Calculated properties

PtNi in P-3m1 was studied in DFT (PBEsol), where its Drude plasma energy ħω_p along the c axis equals 5.778 eV, its product of resistivity and electron mean free path, averaged over directions equals 5.309 10⁻¹⁶ Ω m², its in-plane ρλ product equals 5.182 10⁻¹⁶ Ω m² and its ρ0λ along c equals 5.584 10⁻¹⁶ Ω m².
Within DFT (PBEsol), CsCl-type NiMn (at 20 GPa) is found to have a Drude plasma energy ħω_p along the c axis of 6.183 eV, a product of resistivity and electron mean free path, averaged over directions of 6.837 10⁻¹⁶ Ω m², an in-plane ρλ product of 7.211 10⁻¹⁶ Ω m² and a ρ0λ along c of 6.195 10⁻¹⁶ Ω m².
Al3N2As in P3m1 (on the lattice of Al3N2P) was studied in DFT (PBE) (remark: doubtful), where its Drude plasma energy ħω_p along the c axis equals 3.139 eV and its ρ0λ along c equals 32.44 10⁻¹⁶ Ω m².